Simulation summary

Formula; Symmetry; Theory; Remark; Formation energy [eV per atom]
Ge2MgO5; P-1; DFT-LDA; doubtful: it includes the strain energy of another functional's geometry; -2.29